When TiN(111) with a full layer of F in place of the next N layer, with adsorbed OH (not dissociated, surface concentration 1.08E14 cm-2) is calculated with rev-vdW-DF2 (remark: an idealized termination; at best metastable, as a reacted form is lower in r2SCAN+rVV10; a bond of the surface opens), the shortest bond length between an O atom of the adsorbate and an Ti atom of the surface is 2.11 Å.